DFT results

ωB97M-V//ωB97X-D3(BJ) predicts that gaseous SeHF (name: fluorohydridoselenium) has a change in the cation's energy on relaxing from the neutral's geometry of -0.10 eV and a change in the anion's energy on relaxing from the neutral's geometry of -1.01 eV. ωB97M-V//ωB97X-D3(BJ) gives gaseous W(CO)5(N2) (name: pentacarbonyl(dinitrogen)tungsten) a change in the cation's energy on relaxing from the neutral's geometry of -0.21 eV and a change in the anion's energy on relaxing from the neutral's geometry (the anion is in loosely held pieces) of -0.70 eV. ωB97M-V//ωB97X-D3(BJ) predicts that gaseous ZrEtCl (name: chloro(ethyl)zirconium) (remark: a ground state's spin is unsure) has a change in the cation's energy on relaxing from the neutral's geometry of -0.11 eV and a change in the anion's energy on relaxing from the neutral's geometry of -0.11 eV. ωB97M-V//ωB97X-D3(BJ) gives gaseous Mo(CO)2 (name: dicarbonylmolybdenum) (remark: a ground state's spin is unsure) a change in the cation's energy on relaxing from the neutral's geometry of -0.61 eV and a change in the anion's energy on relaxing from the neutral's geometry of -0.11 eV. ωB97M-V//ωB97X-D3(BJ) predicts that gaseous B(GeH3)Cl2 (name: dichloro(germyl)borane) has a change in the cation's energy on relaxing from the neutral's geometry of -0.88 eV and a change in the anion's energy on relaxing from the neutral's geometry of -0.37 eV. ωB97M-V//ωB97X-D3(BJ) predicts that gaseous Cu(acac)(NCMe) (name: (acetonitrile)(acetylacetonato)copper) has a change in the cation's energy on relaxing from the neutral's geometry of -0.47 eV. ωB97M-V//ωB97X-D3(BJ) gives gaseous B(OMe)2 (name: dimethoxoboron) a change in the cation's energy on relaxing from the neutral's geometry of -1.89 eV and a change in the anion's energy on relaxing from the neutral's geometry of -0.28 eV. ωB97M-V//ωB97X-D3(BJ) predicts that gaseous Ir(O)H (name: hydridooxoiridium) has a change in the cation's energy on relaxing from the neutral's geometry of -0.05 eV and a change in the anion's energy on relaxing from the neutral's geometry of -0.24 eV. ωB97M-V//ωB97X-D3(BJ) predicts that gaseous TaH2Cl (name: chlorodihydridotantalum) has a change in the cation's energy on relaxing from the neutral's geometry of -0.37 eV. ωB97M-V//ωB97X-D3(BJ) predicts that gaseous BCl(NMe2)2 (name: chlorobis(dimethylamino)borane) has a change in the cation's energy on relaxing from the neutral's geometry of -0.18 eV. ωB97M-V//ωB97X-D3(BJ) predicts that gaseous CuCl(NCMe) (name: (acetonitrile)chlorocopper) has a change in the cation's energy on relaxing from the neutral's geometry of -0.05 eV. ωB97M-V//ωB97X-D3(BJ) predicts that gaseous AlH2(NMe3) (name: dihydrido(trimethylamine)aluminium) has a change in the cation's energy on relaxing from the neutral's geometry of -0.92 eV. ωB97M-V//ωB97X-D3(BJ) gives gaseous TiHF (name: fluorohydridotitanium) a change in the cation's energy on relaxing from the neutral's geometry of -0.27 eV. ωB97M-V//ωB97X-D3(BJ) gives gaseous RuH2F (name: fluorodihydridoruthenium) (remark: a species has a lower, rearranged form) a change in the cation's energy on relaxing from the neutral's geometry (the cation is rearranged) of -1.03 eV and a change in the anion's energy on relaxing from the neutral's geometry of -0.65 eV. ωB97M-V//ωB97X-D3(BJ) predicts that gaseous OsO (name: osmium monoxide) (remark: a ground state's spin is unsure; spin-contaminated; lacks the spin-orbit correction) has a change in the cation's energy on relaxing from the neutral's geometry of -0.12 eV and a change in the anion's energy on relaxing from the neutral's geometry of -0.53 eV. ωB97M-V//ωB97X-D3(BJ) gives gaseous NHBr (name: bromohydridonitrogen) (remark: a ground state's spin is unsure) a change in the cation's energy on relaxing from the neutral's geometry of -0.29 eV.